DFT results

Crystal  System  Theory  Total magnetic moment per atom [Bohr magnetons per atom]
LaCoNiAs2  (100) film, about 8 Å thick  BLYP+U+SOC  0.1